Formula & Space group & Functional & Remark & Formation energy referenced to the I4mm phases of Rb₂WClBr₅ and Rb₂WClI₅ [meV atom⁻¹] \\
\hline
orthorhombic Rb₂WClI₂Br₃ & No. 42 & PET-MAD-S 1.6 (machine-learned potential) & doubtful: the cell and its end members may not have kept one structure & 2.409 \\